First-principles data

When hexagonal Y2O2S [P-3m1] is calculated with MACE-MPA-0 (machine-learned potential), the atomic volume is 17 A^3/atom.